At the PET-MAD-S 1.6 (machine-learned potential) level, In6PAs3Sb2 (space group P3m1) (-3.6% biaxial strain in (0001), no Poisson relaxation) shows an energy relative to the unstrained structure of 31.91 meV per atom and an average in-plane stress (tensile positive) of -5.121 GPa.
At the CHGNet 0.3.0 (machine-learned potential) level, ordered Sc0.5Al0.5N (space group C2/m) (+1.6% biaxial strain in (010), no Poisson relaxation) shows an energy relative to the unstrained structure of 7.341 meV per atom and an average in-plane stress (tensile positive) of 7.072 GPa.
At the SevenNet-l3i5 (machine-learned potential) level, Nb3Sb (space group Pm-3n) (-0.8% biaxial strain in the (001) plane) shows an energy relative to the unstrained structure of 2.189 meV per atom and an average in-plane stress (tensile positive) of -2.351 GPa.
At the MACE-MPA-0 (machine-learned potential) level, SiC4 (space group R3m) (+2% biaxial strain in the (0001) plane, other dimensions held) shows an energy relative to the unstrained structure of 13.42 meV per atom and an average in-plane stress (tensile positive) of 13.64 GPa.
According to MACE-MPA-0 (machine-learned potential), YLa3O6 (space group P3m1) (uniaxial strain ε = -2% along [1-100]) has an energy relative to the unstrained structure of 0.556 meV per atom and a uniaxial stress (+ tensile, − compressive) of -0.778 GPa.
At the DFT (PBEsol) level, VTaN2 (space group P3m1) (uniaxial strain ε = -2% along [0001]) (remark: doubtful) shows an energy relative to the unstrained structure of 8.859 meV per atom.
According to GFN1-xTB (tight binding), β-Sn (under biaxial strain of +1% in the (001) plane) has an energy relative to the unstrained structure of 3.483 meV per atom and an average in-plane stress (tensile positive) of 2.535 GPa.
At the DFT (LDA) level, Sb2Se2Te (space group R-3m) (under biaxial strain of +2% in the (0001) plane) shows an energy relative to the unstrained structure of 5.355 meV per atom and an average in-plane stress (tensile positive) of 1.642 GPa.
According to PET-OMat-S (machine-learned potential), α-Ga2O3 (under biaxial strain of +2.4% in the (0001) plane) has an energy relative to the unstrained structure of 14.58 meV per atom and an average in-plane stress (tensile positive) of 9.355 GPa.
According to EAM (force field), Cu3Pd2 (space group P4/mmm) (shear strain of +3.38% between the [110] and [001] directions) has an energy relative to the unstrained structure of 3.286 meV per atom and a shear stress of 2.316 GPa.
At the SevenNet-0 (machine-learned potential) level, InSc3YN5 (space group R3m) (under biaxial strain of +1.2% in the (0001) plane) shows an energy relative to the unstrained structure of 3.869 meV per atom and an average in-plane stress (tensile positive) of 4.115 GPa.
At the PET-OMat-S+D3(BJ) (machine-learned potential) level, Sn2Ti2S7Se (space group P3m1) (uniaxial strain ε = +0.8% along [1-100]) (remark: doubtful: the cells may differ in a second way, such as a distortion that only some of them made, so their differences needn't come from the stated change) shows an energy relative to the unstrained structure of 0.485 meV per atom and a uniaxial stress (+ tensile, − compressive) of 0.920 GPa.
At the DFT (PBE) level, ordered Sn0.5Ge0.5O2 (space group Cmmm) (shear strain of +1.8% between the [001] and [010] directions) shows an energy relative to the unstrained structure of 0.788 meV per atom and a shear stress of 1.240 GPa.
According to GFN1-xTB (tight binding), wurtzite GaN (space group P63mc) (+0.5% biaxial strain in the (0001) plane) has an energy relative to the unstrained structure of 0.448 meV per atom and an average in-plane stress (tensile positive) of 1.086 GPa.
At the PET-OMat-S (machine-learned potential) level, ordered GaP0.875As0.125 (space group F-43m) (under biaxial strain of +2.25% in the (111) plane) shows an energy relative to the unstrained structure of 10.96 meV per atom and an average in-plane stress (tensile positive) of 3.533 GPa.
According to PBE+D3(BJ), CdI2-type HfS2 (shear strain of +0.75% between the [1-100] and [0001] directions) has an energy relative to the unstrained structure of 0.048 meV per atom and a shear stress of 0.099 GPa.
At the DFT (r2SCAN) level, AlInZn2O5 (space group P63/mmc) (under biaxial strain of -1% in the (0001) plane) shows an energy relative to the unstrained structure of 2.126 meV per atom and an average in-plane stress (tensile positive) of -3.051 GPa.
According to MACE-MPA-0 (machine-learned potential), Cr3WO8 (space group Pm) (under biaxial strain of -1% in the (001) plane) has an energy relative to the unstrained structure of 1.331 meV per atom and an average in-plane stress (tensile positive) of -1.871 GPa.
According to PET-OMat-S+D3(BJ) (machine-learned potential), MnPbI4 (space group R-3m) (+1% biaxial strain in (0001), no Poisson relaxation) has an energy relative to the unstrained structure of 1.068 meV per atom and an average in-plane stress (tensile positive) of 0.454 GPa.
At the GFN1-xTB (tight binding) level, AlGa5As6 (space group C222) (under biaxial strain of +2% in the (001) plane) shows an energy relative to the unstrained structure of 4.475 meV per atom and an average in-plane stress (tensile positive) of 1.492 GPa.
According to DFT (PBE), SnSi4Ge11 (space group Pm) (+1% biaxial strain in the (010) plane) has an energy relative to the unstrained structure of 2.153 meV per atom and an average in-plane stress (tensile positive) of 1.435 GPa.
At the PET-OMat-S (machine-learned potential) level, AlGaO3 (space group R3) (under biaxial strain of +1.5% in the (0001) plane) shows an energy relative to the unstrained structure of 6.352 meV per atom and an average in-plane stress (tensile positive) of 6.746 GPa.
At the MACE-MPA-0 (machine-learned potential) level, ZrCdO3 (space group R3c) (+3% [1-100] uniaxial strain, lateral dimensions fixed) shows an energy relative to the unstrained structure of 9.685 meV per atom and a uniaxial stress (+ tensile, − compressive) of 7.449 GPa.
According to DFT (PBE), Zn3HgSe2Te2 (space group P3m1) (under biaxial strain of +1.5% in the (0001) plane) has an energy relative to the unstrained structure of 2.634 meV per atom and an average in-plane stress (tensile positive) of 1.198 GPa.
At the DFT (LDA) level, an isolated sheet of C (ε_biax = -1.5% in plane) shows an energy relative to the unstrained structure of 16.38 meV per atom and an avg. in-plane σ_2D (tension > 0) of -6.972 N/m.
At the rev-vdW-DF2 level, zinc-blende InP (space group F-43m) (+2% biaxial strain in the (001) plane, other dimensions held) shows an energy relative to the unstrained structure of 8.342 meV per atom and an average in-plane stress (tensile positive) of 2.483 GPa.
According to DFT (PBE), Fe2Mn (space group P-3m1) (under biaxial strain of -4.5% in the (0001) plane) (remark: doubtful: the cell isn't fully relaxed) has an energy relative to the unstrained structure of 97.03 meV per atom and an average in-plane stress (tensile positive) of -38.02 GPa.
At the DFT (PBE) level, Cu7AgO4 (space group C2/m) (under biaxial strain of +1.5% in the (001) plane) shows an energy relative to the unstrained structure of 0.569 meV per atom and an average in-plane stress (tensile positive) of 0.365 GPa.
According to MACE-MPA-0 (machine-learned potential), Ni4CoSi10 (space group R-3m) (uniaxial strain ε = -1% along [0001]) has an energy relative to the unstrained structure of 0.793 meV per atom and a uniaxial stress (+ tensile, − compressive) of -1.935 GPa.
According to PET-OMat-S+D3(BJ) (machine-learned potential), an isolated sheet of BiSb3S3Te3 (ε_biax = +6% in plane) has an energy relative to the unstrained structure of 41.51 meV per atom and an avg. in-plane σ_2D (tension > 0) of 3.256 N/m.
At the DFT (PBE) level, GaCuPCl (space group R3m) (uniaxial strain ε = +3% along [0001]) shows an energy relative to the unstrained structure of 4.626 meV per atom and a uniaxial stress (+ tensile, − compressive) of 2.467 GPa.
According to CHGNet 0.3.0 (machine-learned potential), ordered Hg0.25Zn0.75S (space group P-4m2) (under biaxial strain of +2.4% in the (001) plane) has an energy relative to the unstrained structure of 3.712 meV per atom and an average in-plane stress (tensile positive) of 1.187 GPa.